Formula	Space group	Functional	Atomic volume [Å^3/atom]
NbTiCN	R3m	PET-OMat-S (machine-learned potential)	11